At the PET-OMAD-S (machine-learned potential) level, YLaAl2Si2 [P-3m1] shows a formation energy of -0.59 eV per atom.
At the r2SCAN+rVV10 level, CuIrGa2 [Fm-3m] (remark: doubtful: it includes the strain energy of another functional's geometry) shows a formation energy of -0.24 eV per atom.
According to PET-OMat-S (machine-learned potential), Nb3IrPt2 [P4/mmm] has a formation energy of -0.60 eV per atom.
At the PET-OMat-S (machine-learned potential) level, Hf2AgNi3Al2 [P-4m2] shows a formation energy of -0.48 eV per atom.
According to RPA@r2SCAN, TaW4 [I4/m] has a formation energy of -0.06 eV per atom.
At the MACE-MPA-0 (machine-learned potential) level, Cd3ZnSTe3 [R3m] shows a formation energy of -0.50 eV per atom.
At the PET-MAD-S 1.6 (machine-learned potential) level, Ga3BP4 [Pmm2] shows a formation energy of -0.39 eV per atom.
According to MACE-MPA-0 (machine-learned potential), SrPbP [P4/nmm] has a formation energy of -0.68 eV per atom.
According to PET-OMat-S (machine-learned potential), CuAl7 [P4/mmm] has a formation energy of -0.01 eV per atom.
According to optB88-vdW, Mo2NbSb [P42/mmc] (remark: doubtful: it includes the strain energy of another functional's geometry) has a formation energy of 0.09 eV per atom.
According to SevenNet-0 (machine-learned potential), NiZnAl4 [I41/amd] has a formation energy of -0.28 eV per atom.
According to r2SCAN, Zr2ScFe3Pt6 [C2/m] has a formation energy of -0.81 eV per atom.
At the HSE06 level, In2AlGaS4 [C2] (remark: doubtful: it includes the strain energy of another functional's geometry) shows a formation energy of -0.76 eV per atom.
According to r2SCAN+D3(BJ), Y2HfN [Immm] has a formation energy of -0.97 eV per atom.
According to r2SCAN, Sc5GaN6 [P2/m] has a formation energy of -1.83 eV per atom.
At the SevenNet-l3i5 (machine-learned potential) level, HfV2C2 [R-3m] shows a formation energy of -0.58 eV per atom.